Relaxed structures from a DFT study of Si on Hf's site near the interface of amorphous HfO2 on amorphous InGaZn4O7

They can include metastable forms and reference structures, such as a clean host or a free molecule. Learned potentials proposed many of the starting structures, and made any amorphous part.

A periodic cell (Ga11Hf39In11O157SiZn44, charge +1, net moment 1 μB), relaxed in r2SCAN:
263
Lattice="11 0 0 0 11 0 0 0 26.5684" pbc="T T T"
O 4.368 8.56 0.202
O 10.914 7.078 0.59
O 2.918 6.451 0.694
In 1.539 2.441 0.827
O 9.715 9.474 0.849
O 6.772 8.931 0.913
Zn 0.203 10.727 1.024
Zn 7.328 7.066 1.125
O 6.167 5.502 1.321
Zn 5.916 1.72 1.393
O 1.346 4.397 1.487
Zn 2.828 8.321 1.503
In 7.992 10.471 1.585
O 5.144 10.916 1.562
O 1.809 9.885 1.702
O 10.917 1.52 1.996
Zn 4.427 5.989 1.965
Zn 10.191 7.933 2.195
Zn 3.32 10.979 2.219
O 7.846 1.384 2.34
O 2.674 1.806 2.468
Zn 5.542 9.091 2.52
O 5.493 3.145 2.606
O 8.961 4.078 2.624
Ga 9.359 2.311 2.731
Zn 6.986 4.312 2.652
O 8.452 7.207 2.771
O 4.256 7.748 2.9
Zn 1.523 5.105 3.228
O 3.503 5.348 3.61
O 7.075 9.893 3.58
Zn 1.034 1.781 3.704
In 3.795 3.153 3.715
O 0.172 6.448 3.651
O 10.293 9.11 3.912
In 9.119 5.646 4.081
O 4.044 10.522 4.057
Zn 5.845 0.206 4.36
O 1.784 3.451 4.446
Zn 8.235 8.605 4.41
O 10.02 1.831 4.48
O 7.175 4.818 4.587
Ga 3.663 6.975 4.609
O 2.24 8.291 4.609
Zn 10.19 10.894 4.672
Ga 0.454 7.899 4.759
O 5.076 1.998 5.03
O 1.314 0.235 5.1
Ga 2.78 9.97 5.192
Zn 6.426 3.297 5.397
O 8.355 7.137 5.646
O 5.111 7.306 5.705
O 10.125 4.895 5.838
Zn 1.116 4.607 5.905
Zn 6.609 6.08 6.039
Zn 9.623 3.005 6.065
O 8.971 10.377 6.092
O 2.44 6.027 6.231
O 6.075 10.793 6.381
O 0.164 7.891 6.577
Ga 1.241 1.272 6.655
O 7.828 2.366 6.704
Zn 5.449 8.933 6.67
Zn 4.721 1.239 6.756
O 5.436 4.435 6.825
Ga 7.75 0.46 6.918
O 0.499 2.911 6.922
O 3.356 9.422 6.907
In 9.562 6.493 7.284
Zn 10.237 9.518 7.318
O 2.914 1.062 7.418
Zn 3.794 5.223 7.391
Zn 2.082 7.622 7.504
O 0.23 0.181 7.755
O 7.739 5.431 7.897
In 6.673 3.568 8.338
O 6.439 8.279 8.282
O 5.304 1.951 8.492
Ga 2.744 10.391 8.498
O 7.806 0.222 8.74
Zn 0.709 3.818 8.694
O 10.778 5.523 8.736
O 9.446 8.325 8.705
O 2.681 4.072 8.814
O 3.596 6.827 8.753
O 1.608 8.971 8.911
Zn 3.388 2.291 9.209
Zn 4.716 8.29 9.326
Ga 0.362 0.837 9.484
In 6.834 6.378 9.489
Zn 5.844 0.487 9.596
O 4.314 10.172 9.607
O 10.82 2.52 9.836
In 7.768 9.287 9.76
O 2.166 0.692 9.874
O 5.425 4.854 9.955
In 10.965 8.813 10.209
O 7.46 3.078 10.328
In 3.361 5.448 10.327
Zn 8.325 1.307 10.392
O 10.264 10.753 10.422
Ga 10.366 5.858 10.471
O 8.493 6.068 10.833
O 6.195 7.912 10.765
O 4.147 2.086 11.048
O 0.603 7.077 11.11
O 6.964 10.902 11.095
Zn 5.677 3.322 11.28
O 8.966 8.784 11.477
Zn 8.475 4.227 11.591
In 3.547 10.946 11.557
O 10.504 4.516 11.732
Zn 10.866 2.601 11.786
O 2.394 4.555 11.999
O 3.792 6.889 11.968
O 1.824 9.843 12.105
O 9.189 1.528 12.179
Zn 2.169 7.971 12.2
Zn 9.408 10.536 12.217
Ga 5.287 7.908 12.367
Zn 2.832 2.657 12.471
Zn 8.284 7.295 12.492
O 4.835 9.63 12.695
Zn 0.734 5.388 13.024
Zn 6.458 10.696 12.999
O 1.07 1.916 13.124
O 5.318 4.056 13.061
Zn 3.714 5.22 13.331
O 3.841 1.002 13.434
O 8.243 4.039 13.482
Zn 1.038 10.941 13.514
O 6.615 1.566 13.641
O 6.467 7.122 13.556
Ga 8.338 2.225 13.712
O 9.497 6.642 13.841
O 1.414 7.142 13.759
O 10.352 9.943 13.826
Zn 6.65 5.051 14.093
Zn 10.71 8.072 14.14
O 7.468 9.62 14.311
O 3.145 3.297 14.519
Hf 4.994 2.37 14.559
O 0.224 4.394 14.698
O 9.312 1.365 14.972
O 3.491 8.909 15.022
Zn 3.707 10.786 14.978
O 3.445 5.94 15.056
Hf 1.244 2.723 15.156
O 1.739 0.368 15.359
Hf 8.997 10.37 15.429
Hf 9.587 5.439 15.514
O 7.544 5.952 15.604
Hf 6.894 7.916 15.563
Hf 2.23 7.438 15.677
O 5.479 3.967 15.84
O 0.239 7.228 16.028
O 4.884 0.995 16.052
O 8.495 3.852 16.2
O 8.7 8.432 16.235
O 0.004 2.224 16.566
O 10.772 9.989 16.556
O 7.758 0.422 16.653
Hf 3.695 4.734 16.695
O 5.856 9.227 16.78
Si 1.295 10.595 16.793
O 2.203 3.43 16.894
O 5.706 6.718 16.937
O 2.25 9.211 16.892
Hf 8.994 2.115 17.123
Hf 6.832 4.76 17.378
O 9.525 6.032 17.451
O 3.071 6.659 17.452
Hf 5.949 0.176 17.65
Hf 10.228 7.966 17.707
O 1.664 0.622 17.965
Hf 4.607 8.026 17.989
O 7.349 2.874 18.253
O 4.863 4.411 18.332
O 9.958 0.971 18.486
Hf 0.84 2.424 18.488
O 10.197 3.592 18.457
O 4.588 9.987 18.75
O 8.596 8.591 18.885
O 7.487 5.816 18.987
O 0.054 9.296 19.011
O 7.319 0.155 19.145
O 5.089 1.591 19.127
O 0.206 6.655 19.277
O 2.14 3.924 19.396
Hf 9.428 5.165 19.41
O 5.455 7.498 19.718
Hf 9.27 10.546 19.693
Hf 4.128 3.368 19.985
Hf 7.121 1.998 20.253
Hf 7.524 7.657 20.292
Hf 4.289 0.042 20.444
Hf 1.553 5.585 20.406
O 0.466 2.067 20.535
O 8.451 3.672 20.57
O 2.597 7.473 20.629
Hf 1.085 8.909 20.635
O 2.32 10.477 20.568
O 8.831 1.119 20.928
O 3.272 1.788 20.999
O 10.745 4.719 21.002
O 5.8 3.411 21.091
O 8.871 6.483 21.078
O 10.788 10.418 21.242
O 3.508 5.027 21.278
O 8.242 9.478 21.335
O 6.008 0.582 21.455
Hf 4.547 7.311 21.639
Hf 9.848 2.725 21.674
O 4.609 9.439 21.733
Hf 1.521 0.928 21.826
O 10.922 7.903 22.125
O 6.545 7.982 22.153
O 1.331 5.828 22.483
O 5.696 5.846 22.61
Hf 10.02 5.927 22.683
Hf 6.417 10.052 22.692
O 7.788 2.475 22.797
O 1.663 3.124 22.909
O 1.676 9.556 22.934
Hf 9.743 9.772 22.894
O 10.802 1.194 23.042
Hf 6.479 4.016 22.974
Hf 2.891 4.554 23.221
O 10.196 3.909 23.36
O 3.539 7.276 23.383
O 8.142 5.406 23.512
Hf 1.49 7.623 23.547
O 8.161 10.767 23.641
O 2.501 0.876 23.675
O 4.584 3.417 23.651
O 8.823 8.066 23.74
Hf 6.98 7.044 24.071
O 5.655 0.541 24.259
O 5.951 8.852 24.514
Hf 0.402 2.488 24.554
O 10.904 6.645 24.588
Hf 7.699 1.456 24.694
O 10.753 9.569 24.7
Hf 4.032 1.802 24.859
O 2.414 5.651 24.899
Hf 1.823 10.391 24.881
O 7.097 3.514 25.046
Zn 9.019 4.081 25.054
O 9.467 2.016 25.241
O 5.526 6.053 25.25
O 2.126 8.405 25.326
O 2.319 2.899 25.495
Hf 3.87 7.139 25.506
Hf 9.788 8.037 25.69
O 3.591 10.963 25.807
O 10.881 4.081 25.858
O 8.111 6.975 25.906
O 0.83 0.815 26.005
Hf 5.498 10.13 26.106
Zn 5.825 4.345 26.298
O 7.171 0.399 26.388
O 4.977 2.567 26.432
Hf 1.052 5.596 26.46

A periodic cell (Ga11Hf39In11O157SiZn44), relaxed in r2SCAN:
263
Lattice="11 0 0 0 11 0 0 0 26.5684" pbc="T T T"
O 4.377 8.584 0.184
O 10.959 7.076 0.577
O 2.936 6.449 0.694
In 1.481 2.475 0.827
O 6.77 8.933 0.934
O 9.72 9.46 0.886
Zn 0.164 10.748 1.048
Zn 7.34 7.074 1.133
O 6.175 5.516 1.335
Zn 5.918 1.753 1.423
O 1.296 4.43 1.472
Zn 2.85 8.33 1.498
O 1.848 9.923 1.542
O 5.169 10.946 1.541
In 7.995 10.473 1.601
O 10.867 1.541 2.014
Zn 4.433 5.99 1.989
Zn 3.324 0.027 2.156
Zn 10.178 7.904 2.192
O 7.811 1.405 2.33
O 2.636 1.834 2.461
Zn 5.538 9.107 2.528
O 5.42 3.199 2.581
O 8.914 4.095 2.669
Zn 6.94 4.328 2.698
Ga 9.313 2.33 2.77
O 8.435 7.232 2.788
O 4.246 7.764 2.904
Zn 1.484 5.139 3.212
O 3.462 5.38 3.619
O 0.135 6.479 3.644
O 7.056 9.926 3.586
Zn 0.999 1.814 3.699
In 3.75 3.18 3.731
O 10.276 9.148 3.904
O 4.007 10.559 4.005
In 9.059 5.686 4.111
Zn 5.805 0.224 4.365
O 1.734 3.49 4.443
O 9.982 1.854 4.51
Zn 8.229 8.681 4.472
O 7.109 4.857 4.619
Ga 3.626 7.004 4.628
O 2.207 8.329 4.575
Zn 10.171 10.916 4.707
Ga 0.421 7.929 4.757
O 5.049 2.034 5.023
O 1.284 0.271 5.079
Ga 2.756 10.009 5.159
Zn 6.388 3.335 5.46
O 8.288 7.175 5.664
O 5.064 7.347 5.729
O 10.068 4.942 5.845
Zn 1.067 4.674 5.908
Zn 9.585 3.052 6.093
Zn 6.547 6.116 6.091
O 8.915 10.354 6.08
O 2.409 6.081 6.248
O 6.033 10.823 6.372
Ga 1.198 1.344 6.619
O 0.109 7.907 6.561
O 7.792 2.4 6.712
Zn 5.387 8.963 6.739
Zn 4.7 1.283 6.759
Ga 7.719 0.483 6.9
O 0.483 2.99 6.923
O 5.356 4.469 6.856
O 3.334 9.47 6.867
In 9.478 6.556 7.31
Zn 10.247 9.555 7.35
O 2.871 1.11 7.359
Zn 3.736 5.293 7.469
Zn 2.028 7.663 7.522
O 0.078 0.329 7.682
O 7.623 5.522 7.95
In 6.588 3.646 8.401
O 6.365 8.334 8.356
Ga 2.705 10.454 8.435
O 5.247 1.999 8.498
O 7.734 0.26 8.715
Zn 0.679 3.863 8.715
O 10.668 5.509 8.7
O 9.426 8.373 8.718
O 3.515 6.904 8.839
O 1.459 9.111 8.761
O 2.635 4.149 8.858
Zn 3.341 2.362 9.2
Ga 0.273 0.915 9.428
Zn 4.662 8.349 9.482
Zn 5.803 0.514 9.582
In 6.736 6.452 9.595
O 4.237 10.248 9.562
O 2.083 0.78 9.789
In 7.746 9.324 9.769
O 10.786 2.591 9.881
O 5.355 4.88 10
In 10.976 8.924 10.265
O 10.125 10.859 10.343
Zn 8.308 1.363 10.352
O 7.388 3.121 10.379
In 3.306 5.499 10.43
Ga 10.301 5.892 10.431
O 8.452 6.109 10.837
O 6.08 7.978 10.886
O 4.059 2.123 11.041
O 0.604 7.074 10.961
O 6.97 10.963 11.064
Zn 5.588 3.345 11.352
In 3.382 0.017 11.483
O 8.971 8.839 11.467
Zn 8.428 4.278 11.619
O 10.437 4.55 11.726
Zn 10.832 2.625 11.844
O 1.6 9.821 11.764
O 2.313 4.56 12.064
O 3.734 6.896 12.072
Zn 2.114 8.006 12.097
O 9.114 1.617 12.189
Zn 9.388 10.625 12.188
Zn 2.763 2.659 12.506
Zn 8.264 7.366 12.484
O 4.739 9.773 12.537
Ga 5.168 7.963 12.631
Zn 6.399 10.766 12.905
Zn 0.642 5.507 12.958
O 5.155 4.055 13.125
O 0.956 1.835 13.255
O 3.692 0.998 13.433
O 6.562 7.003 13.437
O 8.194 4.114 13.549
Zn 1.058 10.815 13.521
O 6.476 1.641 13.595
Zn 3.53 5.216 13.556
O 1.361 7.17 13.63
Ga 8.204 2.27 13.698
O 9.48 6.696 13.848
O 10.232 9.983 13.803
Zn 6.498 5.062 14.046
Zn 10.735 8.123 14.211
O 7.216 9.606 14.292
O 3.016 3.262 14.47
Hf 4.836 2.29 14.642
O 0.054 4.49 14.644
O 2.22 9.757 14.592
Zn 4.088 10.322 14.592
O 4.624 8.281 14.68
O 9.096 1.375 14.984
Hf 1.126 2.951 15.115
O 3.168 5.934 15.32
Hf 8.796 10.293 15.342
Hf 9.333 5.391 15.379
Hf 2.482 7.912 15.357
Hf 6.536 7.851 15.512
O 7.334 5.923 15.672
O 5.308 3.849 15.931
O 4.902 0.728 15.966
O 0.533 7.65 16.019
O 8.627 8.362 16.143
O 8.365 3.777 16.197
O 10.584 10.126 16.449
O 0.016 2.071 16.465
O 7.748 0.344 16.737
O 2.061 3.575 16.892
Hf 8.969 2.07 17.04
Hf 3.608 4.928 17.015
O 5.334 6.486 16.98
O 5.97 9.07 17.026
O 2.957 8.535 17.14
O 9.785 5.981 17.289
Hf 6.698 4.611 17.388
Hf 10.235 7.962 17.468
Hf 5.898 0.054 17.665
Si 0.318 10.814 17.708
O 1.652 0.669 17.89
Hf 4.499 7.931 18.148
O 7.39 2.772 18.28
O 10.109 0.733 18.394
Hf 0.954 2.53 18.421
O 10.183 3.457 18.375
O 4.952 4.192 18.444
O 3.071 6.201 18.491
O 0.282 9.464 18.663
O 7.582 5.793 18.832
O 8.752 8.548 18.946
O 4.671 9.907 18.9
O 7.307 0.131 19.183
O 5.086 1.511 19.196
Hf 9.45 5.099 19.328
O 2.259 3.796 19.421
O 0.375 6.987 19.354
Hf 9.098 10.465 19.77
O 5.576 7.403 19.87
Hf 4.177 3.248 20.071
Hf 1.833 5.688 20.18
Hf 7.144 1.988 20.295
Hf 7.587 7.61 20.308
O 0.58 1.974 20.456
O 8.538 3.676 20.517
Hf 1.034 8.768 20.462
O 2.341 10.348 20.53
Hf 4.34 10.952 20.542
O 8.912 1.156 20.829
O 10.901 4.726 20.786
O 2.651 7.577 20.866
O 8.937 6.392 21.013
O 3.327 1.665 21.141
O 5.865 3.394 21.134
O 10.778 10.295 21.095
O 3.611 5.052 21.257
O 8.258 9.457 21.357
O 6.096 0.532 21.487
Hf 10.004 2.72 21.557
Hf 4.669 7.289 21.709
Hf 1.558 0.766 21.804
O 4.673 9.412 21.867
O 10.942 7.912 22.092
O 6.657 7.947 22.208
O 1.394 5.842 22.394
Hf 10.186 5.873 22.562
O 7.83 2.464 22.745
O 5.78 5.827 22.685
Hf 6.508 10.021 22.756
O 10.818 1.15 22.935
O 1.723 3.157 22.901
Hf 9.893 9.791 22.931
Hf 6.544 4 23.012
O 1.551 9.671 22.982
O 10.296 3.887 23.223
Hf 2.937 4.588 23.18
O 3.614 7.258 23.432
Hf 1.587 7.654 23.441
O 8.281 5.425 23.516
O 4.623 3.417 23.644
O 8.265 10.808 23.586
O 2.387 0.922 23.755
O 8.868 8.168 23.794
Hf 7.088 7.03 24.119
O 5.711 0.529 24.264
Hf 0.513 2.439 24.483
O 10.994 6.688 24.514
O 6.045 8.846 24.549
Hf 7.766 1.451 24.671
O 10.752 9.665 24.8
Hf 4.055 1.822 24.863
Zn 9.119 4.087 24.946
O 2.487 5.615 24.891
O 7.166 3.517 25.029
Hf 1.83 10.392 24.982
O 9.546 2.04 25.143
O 5.597 6.075 25.295
O 2.147 8.381 25.271
O 2.379 2.883 25.537
Hf 3.912 7.124 25.52
O 10.975 4.072 25.748
Hf 9.855 8.046 25.681
O 3.639 10.978 25.789
O 8.187 6.974 25.941
O 0.829 0.846 26.048
Hf 5.547 10.142 26.103
Zn 5.889 4.352 26.301
O 7.266 0.36 26.351
O 5.063 2.562 26.401
Hf 1.094 5.608 26.411

A periodic cell (Ga11Hf39In11O157SiZn44), relaxed in r2SCAN:
263
Lattice="11 0 0 0 11 0 0 0 26.5684" pbc="T T T"
O 4.361 8.578 0.194
O 10.921 7.088 0.578
O 2.922 6.457 0.696
In 1.53 2.438 0.847
O 9.717 9.478 0.843
O 6.771 8.936 0.91
Zn 0.205 10.725 1.029
Zn 7.342 7.074 1.129
O 6.181 5.511 1.324
Zn 5.929 1.733 1.401
O 1.338 4.401 1.488
Zn 2.843 8.325 1.52
In 7.998 10.469 1.59
O 5.162 10.929 1.557
O 1.823 9.894 1.686
O 10.914 1.518 2.004
Zn 4.438 5.989 1.967
Zn 10.191 7.93 2.191
Zn 3.334 10.988 2.206
O 7.843 1.385 2.348
O 2.679 1.808 2.475
Zn 5.556 9.088 2.533
O 5.48 3.171 2.585
O 8.965 4.072 2.633
Zn 6.99 4.316 2.661
Ga 9.358 2.305 2.755
O 8.459 7.212 2.768
O 4.266 7.745 2.901
Zn 1.526 5.107 3.23
O 3.507 5.348 3.603
O 0.179 6.457 3.628
O 7.096 9.891 3.574
Zn 1.037 1.784 3.711
In 3.802 3.159 3.725
O 10.311 9.119 3.897
O 4.067 10.517 4.03
In 9.118 5.659 4.082
Zn 5.868 0.211 4.345
O 1.788 3.458 4.442
O 10.03 1.819 4.495
Zn 8.27 8.653 4.472
O 7.177 4.816 4.589
Ga 3.667 6.964 4.624
O 2.252 8.295 4.594
Ga 0.464 7.902 4.744
Zn 10.22 10.882 4.722
O 5.096 1.995 5.009
O 1.335 0.236 5.088
Ga 2.805 9.973 5.172
Zn 6.447 3.288 5.411
O 8.357 7.136 5.643
O 5.129 7.307 5.695
O 10.133 4.902 5.818
Zn 1.124 4.626 5.911
Zn 9.639 3.017 6.077
Zn 6.612 6.073 6.051
O 8.988 10.302 6.103
O 2.473 6.035 6.214
O 6.111 10.786 6.35
Ga 1.251 1.292 6.639
O 0.174 7.867 6.553
Zn 4.753 1.218 6.736
O 7.851 2.352 6.689
Zn 5.484 8.929 6.672
O 5.424 4.422 6.815
Ga 7.788 0.435 6.914
O 0.526 2.937 6.91
O 3.401 9.438 6.875
In 9.558 6.51 7.288
O 2.931 1.073 7.378
Zn 3.801 5.228 7.422
Zn 10.315 9.494 7.401
Zn 2.095 7.639 7.477
O 0.158 0.256 7.699
O 7.717 5.434 7.88
In 6.672 3.568 8.337
O 6.481 8.287 8.277
O 5.33 1.938 8.453
Ga 2.765 10.406 8.462
O 7.824 0.22 8.73
Zn 0.697 3.791 8.715
O 10.701 5.443 8.702
O 3.59 6.873 8.743
O 2.667 4.098 8.817
O 9.521 8.282 8.755
O 1.537 9.045 8.775
Zn 3.398 2.309 9.158
Zn 4.763 8.312 9.321
Ga 0.334 0.821 9.455
In 6.829 6.378 9.489
Zn 5.841 0.494 9.618
O 4.305 10.178 9.573
O 2.146 0.711 9.816
O 10.789 2.496 9.841
In 7.879 9.29 9.775
O 5.38 4.877 9.935
O 7.443 3.084 10.334
In 3.283 5.529 10.336
Zn 8.329 1.309 10.385
Ga 10.323 5.858 10.429
In 0.159 8.82 10.362
O 10.23 10.719 10.366
O 8.465 6.065 10.848
O 6.226 7.92 10.756
O 4.19 2.013 10.95
O 0.667 6.945 11.024
O 6.993 10.892 11.075
Zn 5.632 3.336 11.241
O 9.028 8.777 11.528
In 3.495 10.919 11.527
Zn 8.449 4.228 11.615
O 10.455 4.484 11.7
Zn 10.861 2.57 11.798
O 1.688 9.775 11.84
O 2.408 4.49 11.975
O 3.794 6.885 11.997
O 9.167 1.522 12.19
Zn 9.527 10.546 12.225
Ga 5.307 7.897 12.347
Zn 2.833 2.607 12.354
Zn 8.281 7.309 12.513
Zn 2.344 8.105 12.588
O 4.822 9.628 12.588
Zn 0.716 5.358 12.913
O 5.235 3.953 13.041
Zn 6.432 10.662 12.951
O 1.091 1.895 13.103
Zn 3.687 5.204 13.319
O 3.716 1.062 13.373
O 8.2 4.039 13.524
O 6.441 7.078 13.556
Zn 1.273 10.665 13.639
O 6.572 1.507 13.683
Ga 8.278 2.209 13.706
O 1.335 6.947 13.769
O 9.431 6.659 13.918
O 10.394 9.92 13.86
Zn 6.502 4.97 14.119
Zn 10.747 8.023 14.213
O 7.407 9.554 14.269
O 2.606 9.167 14.357
Hf 4.885 2.214 14.55
O 3.113 3.372 14.653
O 0.114 4.295 14.651
O 9.245 1.365 14.982
O 3.562 6.023 15.015
Hf 1.256 2.731 15.061
Hf 8.923 10.348 15.344
O 1.68 0.528 15.44
Hf 9.448 5.272 15.406
O 7.468 5.871 15.608
Hf 2.359 7.564 15.636
Hf 6.903 7.856 15.567
Zn 3.473 10.494 15.573
O 5.45 3.888 15.796
O 4.787 0.868 16.083
O 0.453 7.679 16.119
O 8.386 3.746 16.199
O 8.713 8.43 16.207
O 7.714 0.38 16.645
O 0.031 1.926 16.566
Hf 3.613 4.708 16.613
O 10.615 10.22 16.603
Si 0.713 0.388 16.787
O 3.212 8.985 16.823
O 5.926 9.185 16.787
O 2.02 3.492 16.91
O 5.674 6.673 16.913
Hf 8.886 2.046 17.154
Hf 6.73 4.698 17.345
O 9.682 6.018 17.262
O 3.04 6.504 17.471
Hf 5.943 0.115 17.678
Hf 10.226 7.975 17.67
Hf 4.571 7.986 17.953
O 1.616 0.704 18.073
O 7.301 2.813 18.259
O 10.194 3.606 18.306
O 4.811 4.337 18.271
O 9.94 1.018 18.547
Hf 0.847 2.548 18.572
O 7.561 5.801 18.854
O 8.564 8.613 18.874
O 4.74 9.932 18.877
O 0.026 9.295 19.014
O 7.347 0.183 19.151
O 5.079 1.574 19.156
O 0.167 6.648 19.246
Hf 9.456 5.178 19.319
O 2.155 3.946 19.434
Hf 9.266 10.531 19.704
O 5.478 7.425 19.777
Hf 4.148 3.371 19.981
Hf 7.133 1.986 20.272
Hf 7.515 7.67 20.278
Hf 1.567 5.639 20.381
Hf 4.307 0.045 20.479
O 8.502 3.645 20.482
O 0.472 2.123 20.569
O 2.586 7.513 20.622
Hf 1.087 8.955 20.621
O 2.332 10.508 20.576
O 8.832 1.1 20.975
O 3.278 1.819 21.022
O 10.753 4.738 20.952
O 8.848 6.456 21.033
O 5.823 3.444 21.08
O 10.801 10.453 21.242
O 3.527 5.074 21.26
O 8.254 9.474 21.337
O 6.021 0.59 21.485
Hf 4.567 7.326 21.633
Hf 9.829 2.735 21.682
Hf 1.535 0.955 21.836
O 4.609 9.449 21.786
O 10.91 7.927 22.103
O 6.56 7.989 22.169
O 1.324 5.851 22.455
O 5.687 5.861 22.642
Hf 10.028 5.938 22.63
Hf 6.426 10.049 22.715
O 7.8 2.518 22.78
O 1.694 3.161 22.947
O 1.671 9.579 22.934
Hf 9.75 9.807 22.896
Hf 6.471 4.039 22.979
O 10.821 1.212 23.055
Hf 2.917 4.609 23.2
O 10.209 3.936 23.338
O 3.518 7.254 23.383
O 8.152 5.432 23.493
Hf 1.481 7.645 23.532
O 8.168 10.806 23.635
O 2.509 0.889 23.679
O 4.584 3.434 23.653
O 8.808 8.116 23.755
Hf 6.986 7.057 24.083
O 5.658 0.555 24.273
O 5.959 8.867 24.524
Hf 0.417 2.512 24.56
O 10.899 6.665 24.56
Hf 7.696 1.479 24.702
O 10.757 9.586 24.698
Hf 4.03 1.823 24.867
O 2.412 5.645 24.904
Hf 1.824 10.405 24.886
O 7.103 3.542 25.035
Zn 9.027 4.117 25.026
O 9.466 2.047 25.224
O 5.526 6.075 25.267
O 2.121 8.415 25.316
O 2.324 2.89 25.536
Hf 3.859 7.148 25.506
Hf 9.791 8.047 25.679
O 10.878 4.102 25.846
O 3.59 10.982 25.814
O 8.124 6.969 25.906
O 0.819 0.821 26.005
Hf 5.5 10.146 26.114
Zn 5.837 4.362 26.304
O 7.195 0.403 26.384
O 5.01 2.575 26.423
Hf 1.056 5.601 26.464
